BaLa2CoO5 (Immm) by r2SCAN+U → 11 component of the elastic stiffness tensor in Voigt notation 226 GPa, 12 component of the elastic stiffness tensor in Voigt notation 61.8 GPa, 13 component of the elastic stiffness tensor in Voigt notation 93.2 GPa, 22 component of the elastic stiffness tensor in Voigt notation 215 GPa, 23 component of the elastic stiffness tensor in Voigt notation 64.9 GPa, 33 component of the elastic stiffness tensor in Voigt notation 205 GPa
tetragonal AgPt₃Ca₂Si₄ (P-4m2, No. 115) by DFT (r2SCAN) → first-neighbor distance r(Pt–Si) 2.39 Å, first-neighbor distance r(Ag–Si) 2.52 Å, first-neighbor distance r(Ca–Si) 3.21 Å
monoclinic Cu₃Te₂S₂ (C2/m, No. 12) by DFT (r2SCAN) → copper 3d density of states at the Fermi energy per eV per copper atom 0.42, tellurium 5s density of states at the Fermi energy per eV per tellurium atom 0.015, tellurium 5p density of states at the Fermi energy per eV per tellurium atom 0.34, sulfur 3p density of states at the Fermi energy per eV per sulfur atom 0.70
orthorhombic Sn₂InPt₂PdCe₃ (Amm2, No. 38) by DFT (r2SCAN) → theoretical band-gap energy 0.0 eV
MgZn2-type Cd₂Ca by DFT (r2SCAN) → real relative permittivity (n² − k²) at 633 nm -12, Im(ε) at 633 nm 15
BaAg5Al7 (Imm2) by DFT (r2SCAN) → cell volume per atom 19 Å³ per atom
Y2ScIn (P21/m) by DFT (r2SCAN) → largest magnetic moment from the spin density integrated over an atomic sphere 0.24 Bohr magnetons
rhombohedral ordered Hf₀.₃₇₅Zr₀.₆₂₅N (R-3m, No. 166) by DFT (r2SCAN) → average net Bader charge per Hf atom 2.12 e, average net Bader charge per Zr atom 1.92 e, average net Bader charge per N atom -2.00 e
triclinic Au₃Ag₅S₄ (P1, No. 1) by DFT (r2SCAN) → Pugh's ratio B/G 5.55, longitudinal speed of sound 2.74 km/s, transverse sound velocity 1.04 km/s, average sound speed v_avg 1.18 km/s, ΘD 128 K, glass limit of κ_lat 0.35 W/m·K
tetragonal AuCuO₂ (I4₁22, No. 98) by DFT (r2SCAN) → Js 0.019 T, spin polarisation at the Fermi level -31 %
BaZnMo2O8 (P-3m1) by r2SCAN with spin–orbit coupling → magnitude of the valence-band spin splitting 0.00 meV, linear spin-splitting coefficient for holes 0.00 eV Å, SOC-induced conduction-band spin splitting 0.00 meV, spin-splitting coefficient αCB 0.00 eV Å
CsNa2BiBr6 (R3) by r2SCAN+rVV10 shifted to the HSE06 gap → direct optical absorption onset E_onset at 1 μm⁻¹ 4.47 eV, theoretical excess of the optical onset over the energy gap 0.08 eV, direct optical absorption onset E_onset at 10 μm⁻¹ 4.49 eV, α_dir(589 nm) 0.00 per μm, theoretical maximum power conversion efficiency of a 0.5 μm thick solar cell from direct absorption 0.0 %